compound; symmetry; system; method; remark; result; lab value
tetragonal Cu3AsS4; -; +1% uniaxial strain along [100]; r2SCAN meta-GGA; -; "lattice constant c 10.44 Å; density 4.500 g/cm³; mean distance to the nearest neighbour 2.269 Å; shortest distance from Cu to its first shell of neighbours 2.271 Å; longest distance from Cu to its first shell of neighbours 2.302 Å; mean transverse strain -0.380 %"; "unstrained Cu3AsS4 (famatinite, I-42m): a = 5.29, c = 10.465 Å; unstrained Cu3AsS4 (luzonite, I-42m): density 4.4 g/cm³ (specific gravity of mineral)"
Au2HgSiS2Se2; Fmm2; -; DFT (PBEsol); without LO-TO splitting; highest zone-center phonon 452 cm⁻¹; -
TiRhCoNi; Pmmm; -; r2SCAN meta-GGA; -; "density of states within about 0.4 eV of the Fermi level 0.588 states/eV per atom; spin polarisation near the Fermi level -51.95 %; highest zone-centre vibration of the computed cell 272.6 cm⁻¹; largest spin moment on one atom 1.686 μB; energy of mixing from TiRhCo2 and TiRhNi2 in the P4/mmm structure -58.86 meV/atom"; -
GaAl3P2Sb2; R3m; +2.4% shear strain between [11-20] and [1-100]; r2SCAN meta-GGA; -; "mean distance to the nearest neighbour 2.461 Å; shortest distance from P to its first shell of neighbours 2.368 Å; longest distance from P to its first shell of neighbours 2.499 Å"; -
MgYSc2O; P4/mmm; -; MS-PBEl; -; volume 20.0 Å³ per atom; -
CaAlGaSe4; Ama2; -; SOGGA11; -; formation energy -1.03 eV per atom; -
IrIn6; P4/mmm; -1.5% biaxial strain in the (110) plane; PET-MAD-S 1.6 (machine-learned potential); without LO-TO splitting; highest zone-center phonon 171 cm⁻¹; -
B5N3As2; Imm2; on the lattice of B5N3P2; HSE06 hybrid DFT; -; density of states within about 0.2 eV of the Fermi level 0.021 states/eV per atom; -